Simulation summary

MoNb2TaC4 in Cm was studied in PET-OMat-S (machine-learned potential), where its bulk modulus equals 290 GPa.
Within MACE-MPA-0 (machine-learned potential), InIr2Y in P6_3/mmc (remark: without LO-TO splitting) is found to have a highest zone-center phonon frequency of 155 cm-1.